Calculated properties

r2SCAN+rVV10 with HSE06 band edges gives a Mo0.75W0.25S2/ZrSSe heterobilayer (remark: this method failed a lab check: barrier for holes) a valence-band edge of ZrSSe above that of Mo0.75W0.25S2 of -0.151 eV.
r2SCAN with HSE06 band edges predicts that Fe3Mg in contact with HfSiO4 (remark: a learned potential made the glass; doubtful) has a barrier height Φ_Bp of 4.917 eV.
r2SCAN gives P in place of Ge or Si at the interface of Si0.5Ge0.5 on Si(001) (1.69×10¹⁴ per cm²) (remark: the alloy is an ordered stand-in) a ΔE_seg (bulk Si → interface) of 0.00 eV, an interface segregation energy with respect to a bulk-like site in Si0.5Ge0.5 of -0.13 eV and an impurity energy in bulk Si0.5Ge0.5 relative to bulk silicon of 0.13 eV.
r2SCAN+rVV10 with HSE06 band edges gives the SiO2 (0001) (quartz type)/Nb (110) interface a barrier height Φ_Bn of 2.19 eV.
r2SCAN+rVV10 with HSE06 band edges gives Fm-3m TbAs(100) on Ima2 Ba2In2O5(100) (remark: this method failed a lab check: a barrier's change between two metals on one substrate; 4f levels left out) a barrier height Φ_Bn of 1.59 eV and a barrier height Φ_Bp of 0.59 eV.
r2SCAN+rVV10 gives the anti-anatase-structured Mo2N (100)/Al (111) interface (remark: this method failed its lab check) an interface separation energy of 2.66 J m⁻², an interfacial work of adhesion (bounded above by 2γ of the metal) of 2.06 J m⁻² and a Young–Dupré contact angle of 0 °.
r2SCAN+rVV10 gives cubic Lu2O3 (110) covered by cubic LiZn (110) a shortest nearest-neighbor distance across the interface of 1.78 Å and an interface dipole potential of 1.69 eV.
r2SCAN+rVV10 gives HfO2 (210) (Pca21) covered by TaN (11-20) (P-6m2) (remark: this method failed a lab check: work of separation) a work of separation per unit area of 2.23 J m⁻².